Computed values

## (101) surface of α-cristobalite SiO2 with 4.9 Q³ silanols/nm², band of the O-H stretch of OH bonded to Si (2 modes per cell) at the reacting site after the step O-SiMe3* + WF6 → O-WF5* + SiMe3F (earlier: SiMe3(NMe2) binds at O-H and loses NMe2 as HNMe2), lateral cell size 1.6 nm²
r²SCAN+rVV10 results
remark: the product may have lower forms
average length of the stretching bonds: 0.961 Å
longitudinal Cartesian force constant between the bonded atoms: 50.0 eV/Å²